revPBE+D3(BJ) gives the (100) surface of La2GaAlO6 (I4/m) (10.8 Å film) an electron affinity of 2.6 eV.
GGA-PBE gives substitutional Ti on the Mo site in WMoCuAl5 (P4/mmm) (1 in 4) a mean density of states in a window of roughly ±0.4 eV centred on EF of 0.266 states/eV per atom.
r2SCAN meta-GGA predicts that the (010) surface of In2AlGaP4 (Cm) (10.1 Å film) has an electron affinity of 4.2 eV.
GGA-PBEsol gives the (11-20) surface of hexagonal La2O3 (P-3m1) (7.8 Å film) an electron affinity of 1.2 eV. When La2O3 (P-3m1) is measured, the electron affinity is 1.9 eV.
HSE06@PBE predicts that substitutional Ge on the Sn site in SnSiO4 (P21) (1 in 6) has a calculated max. energy gap near EF of 5.094 eV and a calculated energy of the lowest unoccupied state relative to the highest occupied state of 5.094 eV.
GGA-PBE predicts that substitutional Ge on the P site (next to 1 Al and 3 In) in CuPt-type InAlP2 (under -2.4% of biaxial strain in the (0001) plane ({111} on the underlying cubic axes), 25% Ge) (remark: doubtful) has a total spin magnetic moment of the cell of 0.306 μ_B and a largest on-site spin moment of 0.184 μ_B.
MACE-MPA-0 (machine-learned potential) gives SnPbSeTe (P4/nmm) a formation enthalpy of -0.4 eV per atom.
GGA-PBE predicts that the (100) WRuN surface (P4/nmm) (7.1 Å film) has a calculated energy gap of 0.0 eV.